Simulation summary

* gaseous SbHBr, name: bromohydridoantimony: ωB97X-D3(BJ) Hirshfeld charge on Sb 0.22 e, Hirshfeld charge on H -0.06 e, Hirshfeld charge on Br -0.17 e, Sb Hirshfeld spin population 0.89, H Hirshfeld spin population 0.02, Br Hirshfeld spin population 0.09